Calculated properties

Task: estimate the DFT (LDA) result for a 2D form of MoWSeTe3.
Answer: E_mix (reference: W2SeTe3 and Mo2SeTe3 sheets of the same type) 3.727 meV/atom

Q: What does DFT-PBEsol give for a 2D form of Mo3WSe2Te6?
A: The E_mix (reference: W2SeTe3 and Mo2SeTe3 sheets of the same type) is 1.365 meV/atom.